Calculated properties

## amorphous InGaZnO4 of low density (4.75 g/cm³), O atom (bonded to 2 In and 1 Zn; to 3 In without the defect; 3.31 Å from the defect) at interstitial H (charge -1; as a hydroxyl; nearest metals Ga at 2.5 Å, Zn at 2.7 Å, In at 2.8 Å, In at 3.1 Å and In at 3.1 Å)
DFT (r2SCAN) results
remark: not checked against measurements; a learned potential made the glass; metals trap two of the electrons, and in HSE06 such forms are almost never as stable as charge +1; includes a lasting rearrangement of the glass; without the cell's charged background, about 0.2 eV higher per unit of positive charge; with the core hole its sign may differ
initial-state contribution to the O 1s binding energy shift from the average over O atoms in the defect-free film: -0.64 eV
initial-state chemical shift of the O 1s XPS binding energy from the same atom's defect-free value: -0.28 eV

## gaseous NBr3, name: nitrogen tribromide
binary-encounter-Bethe (BEB) theory on Hartree-Fock orbitals with an ωB97M-V threshold results
remark: not checked against measurements
Maxwellian EII rate coefficient at kT_e = 2 eV: 3.7e-16 m³/s
Maxwellian EII rate coefficient at kT_e = 3 eV: 3.1e-15 m³/s
Maxwellian EII rate coefficient at kT_e = 5 eV: 2e-14 m³/s
Maxwellian EII rate coefficient at kT_e = 10 eV: 1e-13 m³/s

## gas-phase formation of IrCl2I and HCl from IrCl3 and HI by protonolysis
ωB97X-D3(BJ) results
reaction entropy change ΔS at 298 K and a pressure of 1 bar: -3.9 J/(mol K)
vibrational zero-point term in Δ_rH: 2.3 kJ mol⁻¹

## alpha-Ga2O3 in R-3c, interstitial Cl
hybrid DFT (HSE06) results
remark: the guest may have taken a host atom's site
nearest-neighbour Cl–Ga distance, charge state -1: 2.21 Å